Computed values

PdNbS2 (P63/mmc) was studied in DFT (r2SCAN), where its magnetization M equals 0.00 μ_B/atom.

BaWN₃ (P2₁/c) was studied in hybrid DFT (HSE06), where its calculated direct band gap equals 2.34 eV.

cubic distrontium silicide (Fm-3m) was studied in hybrid DFT (HSE06), where its calculated band gap E_g equals 0.77 eV.

scheelite-type sodium perrhenate (gap: G0W0, wavelength: 589, thickness: 500) was studied in r2SCAN with independent particles and G0W0's gap, at 589 nm, where its index of refraction at λ = 589 nm (if hν is below the direct bandgap) equals 1.88 and its refractive-index anisotropy Δn at 589 nm (when below the direct energy gap) equals 0.008.

Within DFT (r2SCAN), AgBSe₂ (I-42d) is found to have an average volume per atom of 19.1 Å^3/atom.

Li₂BeOF₂ (R3m) was studied in DFT (r2SCAN), where its average volume per atom equals 7.5 Å^3/atom.

Cu₂Cd₃P₁₀ (R3m) was studied in DFT (r2SCAN), where its ρ_calc equals 4.43 g cm⁻³, its energy relative to competing phases equals 1 meV per atom and its atomization energy per atom equals 3.18 eV atom⁻¹.

Within hybrid DFT (HSE06), Cu3PSeS3 (Pmn21) is found to have a formation energy per atom of -0.36 eV atom⁻¹.

MgScAlO₄ (R3m) was studied in DFT (r2SCAN), where its ρ_calc equals 3.54 g cm⁻³, its energy relative to competing phases equals 54 meV per atom and its atomization energy per atom equals 6.33 eV atom⁻¹.

MnVReO₇ (R3) was studied in DFT (r2SCAN), where its ρ_calc equals 3.63 g cm⁻³, its energy relative to competing phases equals 67 meV per atom and its atomization energy per atom equals 5.58 eV atom⁻¹.

Pd₂AgCd (I4/mmm) was studied in DFT (r2SCAN), where its bulk modulus equals 133 GPa.

Ca₂MgP₂ (Cmc2₁) was studied in hybrid DFT (HSE06), where its calculated direct band gap equals 2.39 eV, its ρ_calc equals 2.34 g cm⁻³ and its energy relative to competing phases equals -10 meV per atom.

Within DFT (r2SCAN), NaBiTi2O6 (R-3) is found to have a ρ_calc of 5.12 g cm⁻³, an energy relative to competing phases of 39 meV per atom and an atomization energy per atom of 5.59 eV atom⁻¹. In experiments on Na0.5Bi0.5TiO3 (alloy, rhombohedral perovskite, R3c), the density is 6.01 g/cm³ (ceramic, X-ray density, powder XRD Rietveld).

Within r2SCAN+rVV10, Na2W4O13 (P-1) is found to have a formation energy per atom of -2.35 eV atom⁻¹. Experiment gives it a formation enthalpy of -4157.6 kJ/mol (298 K).

Within DFT-PBE, PrIrPtB (P3₂12) is found to have a bulk modulus of 155 GPa.

Within DFT-PBE, NaCrV2O6 (C2/c) is found to have an average volume per atom of 11.9 Å^3/atom.

Within DFT (r2SCAN), TlScF4 (I4/mcm) is found to have an average volume per atom of 16.7 Å^3/atom.

ZnNiCo3O8 (R-3m) was studied in r2SCAN+U, where its average volume per atom equals 10.3 Å^3/atom.

Within DFT (r2SCAN), TiNb₃Re₄C₂ (P4mm) is found to have a modulus of elasticity in shear of 157 GPa and a tensile modulus of 398 GPa.

Sr2CaUO6 (P21/c) was studied in r2SCAN with spin-orbit coupling, where its electronic band gap E_g at the r²SCAN+SOC level equals 2.17 eV.

Ca₇Zn₂N₁₀ (I4/mmm) was studied in DFT (r2SCAN), where its calculated band gap E_g equals 0.00 eV.

CuSiB6 (Aea2) was studied in DFT (r2SCAN), where its high-frequency dielectric constant ε_∞ (r2SCAN) equals 10.89.

Cs2CaTa2O7 (Fmm2) was studied in hybrid DFT (HSE06), where its calculated direct band gap equals 4.57 eV.

Te7SCl2 (Cm) was studied in hybrid DFT (HSE06), where its calculated band gap E_g equals 1.25 eV.